Computed values

Q: What does HSE06 give for magnesium on the boron site adjacent to a nitrogen-site vacancy (Mg_B–V_N) in h-BN (space group P6_3/mmc) (at the measured lattice, charge +1, spin 1/2, about Cs symmetry, nucleus: B with 3 N at 1.42 to 1.47 Å, 1.42 Å from the atom with the most spin, mean of 2 alike)?
A: The quadrupole coupling eQVzz/h of ¹¹B is 3.64 MHz, the field-gradient asymmetry η is 0.05, the net spin on the atom (in its Voronoi cell) is 0.013 electrons, the net s spin on the atom (in its PAW sphere) is 0.001 electrons and the net p spin on the atom (in its PAW sphere) is 0.006 electrons.

Task: estimate the r2SCAN on HSE06 geometries result for boron on the silicon site adjacent to sulfur on the oxygen site (B_Si–S_O) in quartz (SiO2) (space group P3_221) (charge +2, spin 1/2, about C1 symmetry, nucleus: B with 3 O at 1.32 to 1.52 Å, part of the defect, 3.53 Å from the atom with the most spin).
Answer: quadrupole coupling eQVzz/h of ¹¹B 3.09 MHz and net spin on the atom (in its Voronoi cell) 0.000 electrons

Task: estimate the HSE06 result for boron on the silicon site adjacent to boron on the silicon site (B_Si–B_Si) in hafnon (HfSiO4) (charge -1, spin 1/2, about C1 symmetry, nucleus: B with 4 O at 1.50 to 1.51 Å, part of the defect, 3.53 Å from the atom with the most spin) (remark: this charge is never the stable one).
Answer: quadrupole coupling eQVzz/h of ¹¹B -0.20 MHz and net spin on the atom (in its Voronoi cell) 0.000 electrons

Task: estimate the r2SCAN on HSE06 geometries result for boron on the gallium site adjacent to a fluorine interstitial defect (B_Ga–F_i) in GaN (charge 0, spin 1/2, about Cs symmetry, nucleus: B with 1 F at 1.38 Å and 3 N at 1.62 to 1.63 Å, part of the defect, 3.38 Å from the atom with the most spin).
Answer: quadrupole coupling eQVzz/h of ¹¹B 0.74 MHz and net spin on the atom (in its Voronoi cell) 0.012 electrons

Task: estimate the HSE06 result for antisite arsenic on the gallium sublattice adjacent to boron on the gallium site (As_Ga–B_Ga) in GaAs (charge +1, spin 1/2, about Cs symmetry, nucleus: B with 4 As at 2.13 to 2.16 Å, part of the defect, 2.13 Å from the atom with the most spin).
Answer: quadrupole coupling eQVzz/h of ¹¹B -0.13 MHz, net spin on the atom (in its Voronoi cell) 0.025 electrons, net s spin on the atom (in its PAW sphere) 0.001 electrons and net p spin on the atom (in its PAW sphere) 0.005 electrons